DFT results

At the r2SCAN level, NaAcTiO4 [P4/nmm] shows a hole mass (in the ab plane) of 1.6 m_e.